Simulation summary

When Al1 Ca4 Zn2 in R-3m is calculated with rMS-RPBEl, the density of states within about 0.2 eV of the Fermi level is 0.706 states/eV per atom.
We ran DFT (LDA) on CaAuAl in P-62m and found that its density of states within about 0.2 eV of the Fermi level is 0.558 states/eV per atom.